GaHf4Si (I422, #97) by r²SCAN+SOC -> ΔH_f -0.63 eV per atom
Y2Mo2Ge2C (C2/m) by DFT-LDA (remark: doubtful: it includes the strain energy of another functional's geometry) -> ΔH_f -0.62 eV per atom
K2PtCl6-type rubidium hafnium chloride by r²SCAN+rVV10 -> ΔH_f -2.36 eV per atom
IO6PtRb (P312, #149) by TM (remark: doubtful: it includes the strain energy of another functional's geometry) -> ΔH_f -0.84 eV per atom
Co8RhTi3 (P2/m, #10) by DFT (PBEsol) -> ΔH_f -0.32 eV per atom
SbSnTe3 (P21/m, #11), two-dimensional (2D) nanosheet, 1-layer slab by optPBE-vdW (remark: doubtful: it includes the strain energy of another functional's geometry) -> ΔH_f -0.08 eV per atom
Al3Au2Ba (C2/m, #12) by DFT (PBEsol) -> ΔH_f -0.53 eV per atom
Co2Ga3Ti (Cmcm, #63) by r2SCAN meta-GGA -> ΔH_f -0.23 eV per atom
InNi2Sn3 (Pn-3m, #224) by DFT (PBEsol) -> ΔH_f -0.24 eV per atom
AgAu8In2 (Immm, #71) by r2SCAN meta-GGA -> ΔH_f -0.12 eV per atom
Pt3ScTi3Y2 (Amm2, #38) by mBEEF (remark: doubtful: it includes the strain energy of another functional's geometry) -> ΔH_f -0.93 eV per atom
Li4Y3LuPt4Ge4 (P-43m) by HSE06 hybrid DFT -> ΔH_f -0.97 eV per atom
BiCu2GeHf2SbSi (I212121, #24) by LDA+SOC (remark: doubtful: it includes the strain energy of another functional's geometry) -> ΔH_f -0.22 eV per atom
ordered Cd0.6Hg0.4S0.4Se0.6 (R3m, #160) by r2SCAN meta-GGA -> ΔH_f -0.56 eV per atom
Au2BiNi6SbSn4 (P1, #1) by DFT (PBEsol) -> ΔH_f -0.18 eV per atom
ordered Sc0.4In0.6N (R3m, #160) by r2SCAN meta-GGA -> ΔH_f -0.79 eV per atom